| compound | case | theory | remark | result |
|---|---|---|---|---|
| gaseous triisopropoxooxovanadium (VO(OiPr)3) | V atom (bonded to 4 O), isolated molecule | HSE06 ΔSCF on r2SCAN+rVV10 geometries | its lab check passed, but lacked some of these elements; less sure for a transition metal in a compound | V 2p3/2 core-electron binding energy shift (ΔCEBE) from V attached to O and 3 Cl in gaseous VOCl₃ -1.92 eV |
| α-cristobalite SiO₂(101) surface with 4.9 single silanol groups per nm² | V atom (bonded to O and 3 Cl, and to O of the surface) of intact adsorbed VOCl3, adsorbed at an areal density of 0.61/nm² | r2SCAN ΔSCF on r2SCAN+rVV10 geometries | not checked against measurements; less sure, as electrons probably drifted into a level that the hole pulls down; less sure for a transition metal in a compound | V 2p3/2 core-electron binding energy shift (ΔCEBE) from V attached to O and 3 Cl in gaseous VOCl₃ -0.80 eV; final-state (screening) part of the V 2p3/2 shift (relative to V bonded to O and 3 Cl in gaseous VOCl3) -0.96 eV |